{"compound": "P-6m2 TaN(11-20) on P63/mmc Ti3Al(0001)", "method": "r²SCAN+rVV10", "work per unit area to separate the interface into two free surfaces [J/m^2]": 4.83, "shortest interatomic distance across the interface [Å]": 2.21, "Φ(TaN) − Φ(Ti3Al) [eV]": 0.280}
{"compound": "Y5Tl2Al2", "space_group": "Cmce", "system": "partner: Mg(0001), face: (1 0 0)", "method": "r2SCAN", "adhesion work on the Mg(0001) surface (r2SCAN meta-GGA) [J/m^2]": 1.41}
{"compound": "Bi4Se3S3", "space_group": "R3m", "method": "r²SCAN+rVV10", "magnetic moment per atom [μ_B/atom]": 0.00}
{"compound": "P-3m1 Mg3Sb2(10-11) covered by Fm-3m Pd(111)", "method": "r²SCAN+rVV10 with HSE06 band edges", "remark": "this method failed a lab check: a barrier's change between two metals on one substrate", "electron Schottky barrier [eV]": 0.0886, "hole Schottky barrier [eV]": 0.429}
{"compound": "Fm-3m CaF2(111)/R-3m Ba3As2O8(0001) interface", "method": "r²SCAN+rVV10", "work per unit area to separate the interface into two free surfaces [J/m^2]": 0.273, "shortest interatomic distance across the interface [Å]": 2.74, "interface dipole [eV]": 0.291}
{"compound": "Ama2 Sr2GeSe4(010) covered by I4_1md NbAs(103)", "method": "r²SCAN+rVV10 with HSE06 band edges", "remark": "this method failed a lab check: a barrier's change between two metals on one substrate", "electron Schottky barrier [eV]": 1.43, "hole Schottky barrier [eV]": 1.20}
{"compound": "Pb(111)/ML PbI2 contact", "method": "r²SCAN+rVV10 with HSE06 band edges", "remark": "this method failed a lab check: a barrier's change between two contacts, against spectra", "hole Schottky barrier [eV]": 2.87}
{"compound": "Bi3Nb gate on a-Al2O3", "method": "r2SCAN", "remark": "a learned potential made the glass", "vacuum work function of the separated metal slab [eV]": 4.07, "unrelaxed work of separation [J/m^2]": 0.167}
{"compound": "Hf(0001)–rock salt-structured LiCl(001) interface", "method": "r²SCAN+rVV10", "metal–substrate distance [Å]": 1.97}
{"compound": "Pm-3m LaB6(111) on Pm-3m YB6(111)", "method": "r²SCAN+rVV10", "work per unit area to separate the interface into two free surfaces [J/m^2]": 3.54, "shortest interatomic distance across the interface [Å]": 1.75, "Φ(LaB6) − Φ(YB6) [eV]": -0.287}
{"compound": "film of P6_3/mmc Sc2O2S(0001) on R-3m NaScO2(0001)", "method": "r²SCAN+rVV10 with HSE06 band edges", "valence band offset ΔE_v (positive if lower in NaScO2) [eV]": -2.07, "conduction band offset ΔE_c (positive if lower in NaScO2) [eV]": -4.61}
{"compound": "P6_3mc MgTe(10-10)/Pmn2_1 Cu2ZnSiS4(010) interface", "method": "r²SCAN+rVV10", "work per unit area to separate the interface into two free surfaces [J/m^2]": 0.337, "shortest interatomic distance across the interface [Å]": 2.64, "interface dipole [eV]": 0.581}
{"compound": "P2_1/m Ir4Si5(001)/Fm-3m Au(110) interface, lattice match 4", "method": "r²SCAN+rVV10", "work per unit area to separate the interface into two free surfaces [J/m^2]": 2.62, "shortest interatomic distance across the interface [Å]": 2.33, "Φ(Ir4Si5) − Φ(Au) [eV]": -0.649}
{"compound": "Cr3Zr gate on a-HfO2", "method": "r²SCAN with HSE06 band edges", "remark": "a learned potential made the glass; doubtful", "hole Schottky barrier [eV]": 4.19}
{"compound": "P6_3/mmc Ti3Al(10-10)/R-3m CuAlO2(01-12) interface", "method": "r²SCAN+rVV10", "shortest interatomic distance across the interface [Å]": 1.95, "interface dipole [eV]": 0.375}
{"compound": "interface of AlGaN (Al fraction 0.1875) with In0.0625Al0.1875Ga0.75N grown on Al0.1875Ga0.8125N(0001)", "method": "HSE06+SOC", "conduction band offset ΔE_c (positive if lower in Al0.1875Ga0.8125N) [eV]": -0.185, "calculated energy gap of Al0.1875Ga0.8125N [eV]": 3.60, "calculated energy gap of In0.0625Al0.1875Ga0.75N [eV]": 3.33}